Calculated properties

Compound, Symmetry, System, Method, IP [eV]
dithallium triselenide(010), C2/c, d_slab = 6.3 Å, hybrid DFT (HSE06), 4.9
Al2InP2As(10-10), P6_3mc, d_slab = 6.9 Å, PBEsol+D3, 4.9
AgKC2(110), P4/mmm, d_slab = 9.0 Å, DFT (PBEsol), 5.2
lithium metazirconate(100), Cmmm, d_slab = 10.5 Å, DFT (r2SCAN), 5.2